Q: What does r²SCAN give for Ru at the coincidence interface of Mo(110) with N-terminated wurtzite AlN(000-1) (most stable site, one solute atom per 0.84 nm², matched at 6:5 surface cells, rotated by 19.5°, AlN strained by 1.4% and -0.6%) (remark: an idealized interface, with no sites tried inside the AlN)?
A: The shortest Ru-N distance from the solute is 2.23 Å, the shortest Ru-Mo distance from the solute is 2.55 Å, the shortest Ru-Al distance from the solute is 3.01 Å, the Bader charge on the Ru solute atom is -0.53 e, the Hirshfeld-partitioned magnetic moment of solute Ru is 0.00 μ_B and the Voronoi volume of the Ru solute is 15.3 Å³.